Simulation summary

Formula & Space group & Case & Theory & Remark & Result \\
\hline
ZrSi2-type titanium digermanide & - & - & DFT-LDA & - & B0 127 GPa \\
CuGaSi2As4 & I-42m & - & r2SCAN meta-GGA & - & net spin moment 0.00 μ_B/atom \\
Al3Sr3Ge2SbO14 & P321 & - & HSE06 hybrid DFT & - & calculated min. direct gap 5.55 eV; calculated band gap in the presence of spin-orbit coupling 5.46 eV \\
GeSi2 & Imma & - & r2SCAN meta-GGA & - & ΔEf 0.01 eV atom⁻¹ \\
Fe5Mn3TaHf3 & P3m1 & - & r2SCAN meta-GGA & - & ΔEf -0.14 eV atom⁻¹ \\
Ti2CoTe4 & P2/c & - & r2SCAN meta-GGA & - & crystallographic density Dx 6.64 g cm⁻³; formation energy ΔEcp relative to the most competing phases 83 meV/atom; cohesive energy 3.94 eV atom⁻¹; density of states at the Fermi energy 0.43 per eV per atom \\
double perovskite MgBa2TeO6 & - & - & r2SCAN meta-GGA & - & surface energy weighted by Wulff facet area fractions 1.22 J/m²; surface area fraction of the dominant form on the equilibrium crystal shape 50 %; Wulff shape flatness 1; elongation of the Wulff polyhedron 1; sphericity Ψ of the equilibrium particle shape 0.97; formation energy E_f of 5 nm NPs -2.394 eV atom⁻¹ \\
GaAu2Ge3As & Fmm2 & - & r2SCAN meta-GGA & - & ΔEf -0.04 eV atom⁻¹ \\
TiAlGdO5 & Pbam & - & r2SCAN+U & the magnetic order is undecided & net spin moment 0.00 μ_B/atom \\
Ga3In8Ni28MgN8 & Pm & - & revTPSS & - & volume 11.4 Å³/atom \\
YPtAsO6 & P-31c & - & HSE06 hybrid DFT & - & calculated Eg 4.31 eV \\
LiMgAs & F-43m & - & r2SCAN+rVV10 & - & crystallographic density Dx 3.03 g cm⁻³; formation energy ΔEcp relative to the most competing phases -90 meV/atom; cohesive energy 3.05 eV atom⁻¹ \\
pyrochlore lanthanum dititanate & Fd-3m & - & r2SCAN meta-GGA & - & ΔEf -3.58 eV atom⁻¹ \\
Bi3Ba7NaSe3 & R3 & neutral vacant selenium site (Va_Se) & r2SCAN meta-GGA & - & total magnetic moment difference (cell with one vacancy minus perfect cell) 0.00 μB \\
orthorhombic lanthanum indate & Pnma & neutral vacant oxygen site (Va_O) & r2SCAN meta-GGA & - & total magnetic moment difference (cell with one vacancy minus perfect cell) 0.00 μB \\
HfSiO4 & I41/amd & interstitial H & r2SCAN, against HSE06's band edges & - & donor CTL below the CB minimum 2.64 eV; acceptor ionization energy 4.60 eV; deepest defect energy level (above the VBM or below the CBM, whichever is closer) 2.64 eV; formation energy of interstitial H⁺ with the Fermi level at the valence band maximum (H2 gas reference) -1.82 eV \\
Ni5Ta3O12 & R3c & - & r2SCAN meta-GGA & - & G-modulus 63 GPa; Young's modulus 170 GPa \\
hafnium oxide & Pbca & face: (4 1 1) & r2SCAN meta-GGA & - & surface energy weighted by Wulff facet area fractions 1.39 J/m²; surface area fraction of the dominant form on the equilibrium crystal shape 64 %; Wulff shape flatness 1.02; elongation of the Wulff polyhedron 1.04; sphericity Ψ of the equilibrium particle shape 0.90; formation energy E_f of 5 nm NPs -3.662 eV atom⁻¹ \\
InNbSi & P4/nmm & - & r2SCAN meta-GGA & - & crystallographic density Dx 6.96 g cm⁻³; cohesive energy 4.64 eV atom⁻¹; density of states at the Fermi energy 0.60 per eV per atom \\
NbMo2O6 & P42/mnm & - & r2SCAN+rVV10 & - & net spin moment 0.00 μ_B/atom \\
Nb2LiCO2 & P-3m1 & - & r2SCAN meta-GGA & - & surface energy weighted by Wulff facet area fractions 1.15 J/m²; surface area fraction of the dominant form on the equilibrium crystal shape 66 %; Wulff shape flatness 1.64; elongation of the Wulff polyhedron 1; sphericity Ψ of the equilibrium particle shape 0.82; formation energy E_f of 5 nm NPs -1.763 eV atom⁻¹ \\
Ta6Hf2N9 & Amm2 & - & r2SCAN meta-GGA & - & ΔEf -1.35 eV atom⁻¹ \\
Sn4ZnPt5Pd4Lu5 & I-4 & helium interstitial defect (He_i) & r2SCAN meta-GGA & in a cell of 19 atoms & binding energy (BE) of one additional He atom -0.88 eV; relaxation volume Ω_rel of an interstitial helium atom 3.0 Å³ \\
GeSe2O6 & Pa-3 & - & r2SCAN+rVV10 & - & G-modulus 46 GPa; Young's modulus 112 GPa \\
PtNiTa & I4mm & (211) face, NM calculation & r2SCAN meta-GGA & - & surface energy 2.50 J/m² \\
thulium oxyselenide & P-3m1 & - & r2SCAN meta-GGA & - & ΔEf -3.50 eV atom⁻¹ \\
InCsB2N2 & P-6m2 & - & r2SCAN+rVV10 & - & volume 22.6 Å³/atom \\
InIrTaLi & F-43m & - & r2SCAN meta-GGA & - & formation energy ΔEcp relative to the most competing phases 34 meV/atom \\
AgCr2F7 & C2/c & - & r2SCAN meta-GGA & - & B0 50 GPa \\
Os4GdCsSi2As2 & P4/mmm & - & r2SCAN meta-GGA & - & B0 74 GPa \\
AlMg2AgTe4 & I-42m & - & evGW0 from r2SCAN & - & evGW0 direct band gap 3.32 eV \\
Ga3CuP2Se2 & P-4m2 & - & r2SCAN meta-GGA & - & crystallographic density Dx 4.87 g cm⁻³; formation energy ΔEcp relative to the most competing phases 8 meV/atom; cohesive energy 3.57 eV atom⁻¹ \\